Calculations on Bi₉La₂Ca in P4/mmm with r²SCAN+rVV10 yield a spectral width of the indefinite-permittivity range of 0.00 eV and a ⟨ε2^inter⟩ (800–2500 nm) of 43. With r²SCAN+rVV10, we obtain for Ba₄Se₃Cl in I4/mmm a spectral width of the indefinite-permittivity range of 0.00 eV and a ⟨ε2^inter⟩ (800–2500 nm) of 0.37. With r2SCAN meta-GGA, we obtain for Cu₂Pd₃Sr in P6/mmm a spectral width of the indefinite-permittivity range of 0.00 eV and a ⟨ε2^inter⟩ (800–2500 nm) of 23. With r2SCAN meta-GGA, we obtain for Zn₁₅Nb in P6̄m2 a spectral width of the indefinite-permittivity range of 0.00 eV and a ⟨ε2^inter⟩ (800–2500 nm) of 63.